Simulation summary

HSE06 (partly with r²SCAN force constants) + T-matrix and Boltzmann transport run on wurtzite AlN, Ag_Al, q = +1, S = 3/2, without phonon–carrier scattering, n_def = 1×10²⁰ cm⁻³ (remark: the same calculation in r2SCAN missed its lab check on dopants that give free carriers; the defect's scattering is probably a little low; leaves out scattering by the defect's spin or reorientation; from a small supercell, whose images affect the defect strongly) finished: mean phonon-defect scattering rate at 2 THz (force-constant perturbation only) = 0.59 ns⁻¹, mean phonon-defect scattering rate at 3 THz (force-constant perturbation only) = 3.6 ns⁻¹, mean phonon-defect scattering rate at 4 THz (force-constant perturbation only) = 15 ns⁻¹, mean phonon-defect scattering rate at 6 THz (force-constant perturbation only) = 200 ns⁻¹, mean phonon-defect scattering rate at 8 THz (force-constant perturbation only) = 110 ns⁻¹, mean phonon-defect scattering rate at 12 THz (force-constant perturbation only) = 130 ns⁻¹
ωB97M-V/SMD//B3LYP-D4 run on the second intermediate in the aqueous cleavage of the Si-Ge bond of Si(GeH3)(SiH3)(OH)-GeH3 (a cluster model of SiGe) by HF2⁻, 3 further explicit waters, etchant at 1 mol/L, associative path; at this point: with the bond broken and a new group on the center finished: WBI of the Si–Ge bond to the leaving group = 0.14, intrinsic atomic orbital partial charge on the central silicon atom = 1.09 e, IAO partial charge of the leaving germanium atom = -0.30 e, new-bond Si–F Wiberg index = 0.55
PBEsol on r²SCAN geometries run on Mo₂C (Pbcn), migration of the Zn interstitial, setting with a shortest and b longest (remark: not checked against measurements) finished: migration energy along [001] = 1.54 eV, migration energy for three-dimensional diffusion = 2.56 eV, solution energy at the highest saddle point, relative to bulk Zn = 5.91 eV
r²SCAN ΔSCF on r²SCAN+rVV10 geometries run on bare W(110) slab, N atom (bonded to 2 C and Hf, and to W of the surface; one of 3 alike) of intact adsorbed Hf(NEtMe)4, areal coverage of 0.67 per square nanometer (remark: its lab check passed, but had no case like this) finished: N 1s core-level binding energy relative to EF (calibrated against one experimental peak) = 398.63 eV
LAK ΔSCF on r²SCAN geometries run on a-InGaZnO (In:Ga:Zn = 3:2:1), Ga atom (neighbours O at 1.87, 1.89 and 1.92 Å; H at 1.68 and 1.79 Å; nearest metal Ga at 3.15 Å; 1.59 Å from the defect) at an O vacancy holding two H (charge 0; as two H on metals; the missing O was bonded to 2 In and 2 Ga; nearest metals Ga at 1.6 Å, Ga at 1.9 Å, In at 2.9 Å, In at 3.4 Å and In at 3.5 Å) (remark: not checked against measurements; a learned potential made the glass; includes a lasting rearrangement of the glass) finished: Ga 2p binding energy relative to the average for gallium in the defect-free film = 0.23 eV
optB86b-vdW on r²SCAN geometries run on Ni₂Si (Pnma), vacancy-mediated Mo diffusion, Ni-substitutional, in a pair with V_Ni, axes chosen so that c > a > b (remark: not checked against measurements) finished: solute–vacancy binding energy (positive = attractive) = 0.14 eV
r2SCAN meta-GGA run on CoSi2 (Fm-3m), cleavage through a sheet of Sc on Co sites in the (111) plane, fluorite-type structure, 2.05 Sc per nm² or 1 per 4 primitive cells of the plane, neutral cell, cut between atomic planes 1.53 Å apart, with Si outermost on both sides, with Sc on the relaxed surface after cleaving finished: E_vac − EF (of the face with Sc) = 4.46 eV
r2SCAN meta-GGA run on a-InGaZnO (In:Ga:Zn = 1:1:2), In atom (bonded to 5 O; 3.77 Å from the defect) at interstitial H (charge +1; as a hydroxyl; nearest metals In at 2.7 Å, In at 2.8 Å, Zn at 2.9 Å, Zn at 2.9 Å and Ga at 3.1 Å) (remark: such values missed their lab check, which had only other elements; a learned potential made the glass) finished: ¹¹⁵In quadrupolar coupling constant C_Q = 141 MHz, electric-field-gradient (EFG) asymmetry η = 0.64